With DFT (r2SCAN), we obtain for lithium strontium niobium nitride (Li3Sr2NbN4) [No. 58] an electronic permittivity of 5.23, an ionic permittivity of 11.3, a refractive index of 2.29, a birefringence of 0.062, a reflectance below the gap of 0.153 and an electronic polarisability of 19.0 Å³ per formula unit.